C2H2* + O* -> CHC* + OH* on Mo (321) was studied in r2SCAN+rVV10//rev-vdW-DF2 (remark: not checked against measurements), where its energy change of the surface reaction, each species adsorbed on its own equals 0.48 eV.
dissociation of adsorbed ScI into adsorbed Sc and adsorbed I on Al/Sc-terminated Al3Sc(111) was studied in rev-vdW-DF2 (remark: this method puts whole depositions too far uphill), where its energy change of the surface reaction, each species adsorbed on its own equals 0.83 eV.